DFT results

crystal, space group, system, theory, density of states within about 0.2 eV of the Fermi level [states/eV per atom]
niobium diarsenide (110) surface, #12, 9.3 Å thick film, LDA, 0.449